First-principles data

r2SCAN gives Sr2YAu4Ga3 in P-4m2 an interband part of Im ε(ω) at a photon energy of 3 eV of 6.7 and an interband part of Im ε(ω) at a photon energy of 5 eV of 5.1.

r2SCAN predicts that SrPd7Bi2P2 in C2/m has an interband part of Im ε(ω) at a photon energy of 3 eV of 11 and an interband part of Im ε(ω) at a photon energy of 5 eV of 6.1.

r2SCAN predicts that LuPdAs in P-62m has an interband part of Im ε(ω) at a photon energy of 3 eV of 14 and an interband part of Im ε(ω) at a photon energy of 5 eV of 9.3.

r2SCAN gives Pa3Ru2RhGa3 in P-62m an interband part of Im ε(ω) at a photon energy of 0.5 eV of 65, an interband part of Im ε(ω) at a photon energy of 0.75 eV of 48, an interband part of Im ε(ω) at a photon energy of 1 eV of 40, an interband part of Im ε(ω) at a photon energy of 1.25 eV of 32, an interband part of Im ε(ω) at a photon energy of 1.5 eV of 25 and an interband part of Im ε(ω) at a photon energy of 2 eV of 23.

r²SCAN+U gives CeAc2CrO6 in Fm-3m an interband part of Im ε(ω) at a photon energy of 0.5 eV of 0.01, an interband part of Im ε(ω) at a photon energy of 0.75 eV of 0.02, an interband part of Im ε(ω) at a photon energy of 1 eV of 0.09, an interband part of Im ε(ω) at a photon energy of 1.25 eV of 0.21, an interband part of Im ε(ω) at a photon energy of 1.5 eV of 0.27 and an interband part of Im ε(ω) at a photon energy of 2 eV of 0.62.

r2SCAN predicts that BaSn in I41/amd has an interband part of Im ε(ω) at a photon energy of 0.5 eV of 15, an interband part of Im ε(ω) at a photon energy of 0.75 eV of 15, an interband part of Im ε(ω) at a photon energy of 1 eV of 6.1, an interband part of Im ε(ω) at a photon energy of 1.25 eV of 5.3, an interband part of Im ε(ω) at a photon energy of 1.5 eV of 7.6 and an interband part of Im ε(ω) at a photon energy of 2 eV of 14.

r2SCAN gives Mg2AuZn6 in C2/m an interband part of Im ε(ω) at a photon energy of 3 eV of 15 and an interband part of Im ε(ω) at a photon energy of 5 eV of 2.3.

r2SCAN predicts that BaCa2Ag2 in Cmc2_1 has an interband part of Im ε(ω) at a photon energy of 0.5 eV of 89, an interband part of Im ε(ω) at a photon energy of 0.75 eV of 55, an interband part of Im ε(ω) at a photon energy of 1 eV of 32, an interband part of Im ε(ω) at a photon energy of 1.25 eV of 18, an interband part of Im ε(ω) at a photon energy of 1.5 eV of 16 and an interband part of Im ε(ω) at a photon energy of 2 eV of 4.9.

r2SCAN gives Zr4Ni2Al5 in P2/m an interband part of Im ε(ω) at a photon energy of 3 eV of 16 and an interband part of Im ε(ω) at a photon energy of 5 eV of 8.9.

r2SCAN predicts that Mg3Ag4Ga in Immm has an interband part of Im ε(ω) at a photon energy of 3 eV of 6.3 and an interband part of Im ε(ω) at a photon energy of 5 eV of 2.6.

r2SCAN predicts that BaAu in Cmcm has an interband part of Im ε(ω) at a photon energy of 0.5 eV of 24, an interband part of Im ε(ω) at a photon energy of 0.75 eV of 19, an interband part of Im ε(ω) at a photon energy of 1 eV of 15, an interband part of Im ε(ω) at a photon energy of 1.25 eV of 16, an interband part of Im ε(ω) at a photon energy of 1.5 eV of 12 and an interband part of Im ε(ω) at a photon energy of 2 eV of 5.6.

r2SCAN predicts that Ba2MgAg in Cmcm has an interband part of Im ε(ω) at a photon energy of 3 eV of 4.6 and an interband part of Im ε(ω) at a photon energy of 5 eV of 3.3.

r²SCAN+rVV10 gives Y4S3 in R-3m an interband part of Im ε(ω) at a photon energy of 0.5 eV of 72, an interband part of Im ε(ω) at a photon energy of 0.75 eV of 56, an interband part of Im ε(ω) at a photon energy of 1 eV of 38, an interband part of Im ε(ω) at a photon energy of 1.25 eV of 35, an interband part of Im ε(ω) at a photon energy of 1.5 eV of 20 and an interband part of Im ε(ω) at a photon energy of 2 eV of 8.3.

r2SCAN predicts that HfZr2TiCu2 in P4mm has an interband part of Im ε(ω) at a photon energy of 0.5 eV of 64, an interband part of Im ε(ω) at a photon energy of 0.75 eV of 52, an interband part of Im ε(ω) at a photon energy of 1 eV of 42, an interband part of Im ε(ω) at a photon energy of 1.25 eV of 32, an interband part of Im ε(ω) at a photon energy of 1.5 eV of 29 and an interband part of Im ε(ω) at a photon energy of 2 eV of 23.

r2SCAN gives Ba4Pd2O in I4/mmm an interband part of Im ε(ω) at a photon energy of 0.5 eV of 36, an interband part of Im ε(ω) at a photon energy of 0.75 eV of 23, an interband part of Im ε(ω) at a photon energy of 1 eV of 11, an interband part of Im ε(ω) at a photon energy of 1.25 eV of 3.8, an interband part of Im ε(ω) at a photon energy of 1.5 eV of 3.0 and an interband part of Im ε(ω) at a photon energy of 2 eV of 11.

r2SCAN predicts that Sc2PtB6 in Pbam has an interband part of Im ε(ω) at a photon energy of 3 eV of 12 and an interband part of Im ε(ω) at a photon energy of 5 eV of 8.0.

r2SCAN predicts that Ag2Pt2O7 in Fd-3m has an interband part of Im ε(ω) at a photon energy of 0.5 eV of 37, an interband part of Im ε(ω) at a photon energy of 0.75 eV of 29, an interband part of Im ε(ω) at a photon energy of 1 eV of 23, an interband part of Im ε(ω) at a photon energy of 1.25 eV of 14, an interband part of Im ε(ω) at a photon energy of 1.5 eV of 10 and an interband part of Im ε(ω) at a photon energy of 2 eV of 4.9.

r²SCAN+rVV10 gives Ag4GeSb3Te8 in R-3m an interband part of Im ε(ω) at a photon energy of 3 eV of 17 and an interband part of Im ε(ω) at a photon energy of 5 eV of 2.0.

r2SCAN gives YPd2GeSi in I4mm an interband part of Im ε(ω) at a photon energy of 3 eV of 8.5 and an interband part of Im ε(ω) at a photon energy of 5 eV of 7.6.

r2SCAN predicts that SrCuAuP in P4/nmm has an interband part of Im ε(ω) at a photon energy of 3 eV of 5.6 and an interband part of Im ε(ω) at a photon energy of 5 eV of 6.5.

r2SCAN predicts that CaAl6 in P4/nbm has an interband part of Im ε(ω) at a photon energy of 3 eV of 17 and an interband part of Im ε(ω) at a photon energy of 5 eV of 3.0.

r2SCAN predicts that Zr4Ir in I4/m has an interband part of Im ε(ω) at a photon energy of 0.5 eV of 65, an interband part of Im ε(ω) at a photon energy of 0.75 eV of 56, an interband part of Im ε(ω) at a photon energy of 1 eV of 46, an interband part of Im ε(ω) at a photon energy of 1.25 eV of 33, an interband part of Im ε(ω) at a photon energy of 1.5 eV of 29 and an interband part of Im ε(ω) at a photon energy of 2 eV of 22.

r2SCAN gives Mg12PdCu6 in Im-3 an interband part of Im ε(ω) at a photon energy of 3 eV of 4.6 and an interband part of Im ε(ω) at a photon energy of 5 eV of 2.6.

r2SCAN predicts that Zr2ZnGa3 in Fmmm has an interband part of Im ε(ω) at a photon energy of 0.5 eV of 35, an interband part of Im ε(ω) at a photon energy of 0.75 eV of 27, an interband part of Im ε(ω) at a photon energy of 1 eV of 24, an interband part of Im ε(ω) at a photon energy of 1.25 eV of 22, an interband part of Im ε(ω) at a photon energy of 1.5 eV of 21 and an interband part of Im ε(ω) at a photon energy of 2 eV of 18.